Calculated properties

[LDA] HfPdAgAl [F-43m], under 20 GPa pressure: calculated band gap = 0.00 eV
[HSE06] Na2AcYS4 [P2/m], under 3 GPa pressure: calculated band gap = 3.25 eV
[DSH] Pb4AsI5 [C2/m]: calculated band gap = 1.40 eV
[GLLB-SC] ScAlN2 [P3m1], -0.75% uniaxial strain parallel to [11-20]: calculated band gap = 5.43 eV